Q: What does AM05 give for ordered Sr0.5Ca0.5Se2 (C2, monoclinic)?
A: The energy of mixing from SrSe2 and CaSe2 in the C2/c structure is 1.200 meV/atom.